Crystal	System	Functional	Remark	Result
OH-covered a-SiO$_2$ with 4.1 OH sites per nm²	reaction O-H* + AlMe3 → O-AlMe2* + CH4 (first ligand exchange), 1.45 nm² cell	RPBE//r2SCAN+rVV10	r2SCAN+rVV10 missed its lab check on barriers; one patch of a glass that a learned potential made	E(TS) − E(adsorbed reactants) 0.38 eV; energy of the activated complex with the isolated reactants taken as zero 0.14 eV; ΔE‡_rev (adsorbed products → TS) 1.97 eV
Si(100)-(2×1), with one H on each dimer atom	reaction Si-H* + HfCpCl3 → Si-HfCl3* + CpH (HfCpCl3 = trichloro(cyclopentadienyl)hafnium), 1.18 nm² cell	rev-vdW-DF2//r2SCAN+rVV10	r2SCAN+rVV10 missed its lab check on barriers; the saddle may be that of another motion	E$_{TS}$ − E$_{IS}$, with the adsorbed state as initial state (IS) 1.88 eV; transition-state level, with the zero of energy at the separated reactants 1.43 eV